| formula | symmetry | functional | volume [A^3/atom] |
|---|---|---|---|
| H-phase AlNTi₂ | - | DFT (LDA) | 12.5 |
| AsTeZn | Pmn2₁ | SG4 | 22.5 |